Calculated properties

Compound & Space group & System & Method & Remark & Result \\
\hline
hexagonal Co6VSi4 & P-6m2, no. 187 & - & DFT-r2SCAN & doubtful & calculated E_g 0.00 eV \\
Ga7AlP4Bi4 & R3m & - & BEEF-vdW & doubtful: it includes the strain energy of another functional's geometry & ΔH_f -0.06 eV atom⁻¹ \\
trigonal Ca2MnI6 & P-31m, no. 162 & under 1 GPa pressure & CAM-B3LYP & - & maximum local spin moment 4.531 μ_B \\
tetragonal V2MnPd9 & P4/mmm, no. 123 & fixed Nb2MnPd9 cell & r²SCAN+rVV10 & - & magnetic moment per atom 0.59 μB/atom \\